According to MACE-MPA-0 (machine-learned potential), CoCuSb3 (P63mc) has a volume per atom of 20.6 Å³ per atom.
At the PET-OMat-S (machine-learned potential) level, NbFe6Ge4Si2 (P6/mmm, hexagonal) shows a lowest optical-branch frequency at the BZ center (negative for an imaginary mode) of 112.5 cm⁻¹.
According to PBEsol+DMFT, Zr2IrCo (R-3m) (+0.75% shear strain between [110] and [001]) has a largest persistent d-electron local moment in the paramagnet of 0.722 μB, a max. d-shell μ_inst of 1.525 μB and a mass enhancement factor of 1.711.
At the TASK level, Y2GaAlN4 (C2/m) (+0.5% uniaxial strain along [010]) (remark: doubtful) shows an average electron effective mass of 0.38 m₀.